Simulation summary

When Ta2Mo4BC3 (Amm2) is calculated with DFT-r2SCAN (remark: doubtful: the cell and its end members may not have kept one structure), the mixing enthalpy with respect to P4/mbm TaMo₂B₂ and P4/mbm TaMo₂C₂ is 28.18 meV per atom.